First-principles data

Formula; Case; Theory; Remark; Hole effective mass (harmonic mean over directions) [mₑ]
carbon dioxide-I; at p = 4 GPa; rVV10; doubtful: two programs disagree under rVV10; 2.895